r2SCAN predicts that KSrNbMoO6 (Fddd) has a volumetric mass density of 5.39 g/cm3, an energy above the convex hull of competing phases of 10 meV/atom, an E_coh of 5.90 eV per atom and a total density of states (TDOS) at E_F of 0.14 per eV per atom.
r2SCAN predicts that orthorhombic strontium nickel gallium silicide Sr₂NiGa₅Si (Pmmn) has a volumetric mass density of 5.64 g/cm3, an energy above the convex hull of competing phases of 40 meV/atom, an E_coh of 3.51 eV per atom and a total density of states (TDOS) at E_F of 0.34 per eV per atom.
r²SCAN+rVV10 gives triclinic TeSO (P1) a volumetric mass density of 4.35 g/cm3, an energy above the convex hull of competing phases of 58 meV/atom, an E_coh of 3.35 eV per atom and a total density of states (TDOS) at E_F of 0.10 per eV per atom.
r2SCAN predicts that ScNiIr5SnB (Imm2) has a volumetric mass density of 15.60 g/cm3, an E_coh of 6.43 eV per atom and a total density of states (TDOS) at E_F of 0.396 per eV per atom.
r²SCAN+U+rVV10 gives orthorhombic tin vanadium oxide SnVO₂ (Cmcm) a volumetric mass density of 6.20 g/cm3, an energy above the convex hull of competing phases of 99 meV/atom and a total density of states (TDOS) at E_F of 0.11 per eV per atom.
r²SCAN+rVV10 gives TbInSiO5 (P21/c) a volumetric mass density of 6.64 g/cm3 and an energy above the convex hull of competing phases of 18 meV/atom.
r2SCAN gives tetragonal calcium cobalt nitride CaCo₄N₄ (I4/m) a volumetric mass density of 6.16 g/cm3, an energy above the convex hull of competing phases of 138 meV/atom, an E_coh of 4.56 eV per atom and a total density of states (TDOS) at E_F of 0.55 per eV per atom.
r2SCAN predicts that tetragonal Fe-Ni-Au compound FeNi₂Au (I4/mmm) has a volumetric mass density of 12.08 g/cm3, an energy above the convex hull of competing phases of 28 meV/atom, an E_coh of 4.41 eV per atom and a total density of states (TDOS) at E_F of 0.52 per eV per atom.
r²SCAN+rVV10 predicts that monoclinic ruthenium niobium oxide RuNbO₅ (Cc) has a volumetric mass density of 5.78 g/cm3, an energy above the convex hull of competing phases of 33 meV/atom and an E_coh of 5.93 eV per atom.
r²SCAN+rVV10 predicts that monoclinic ScSb₃Te₆ (Pm) has a volumetric mass density of 6.03 g/cm3, an energy above the convex hull of competing phases of 3 meV/atom and an E_coh of 3.22 eV per atom.
r²SCAN+U gives orthorhombic palladium zirconium oxide Pd₂ZrO₆ (Pca2₁) (spin-unpolarized) a volumetric mass density of 6.78 g/cm3.
r²SCAN+U predicts that Mn2MoF7 (P21) has a volumetric mass density of 3.98 g/cm3 and an energy above the convex hull of competing phases of 52 meV/atom.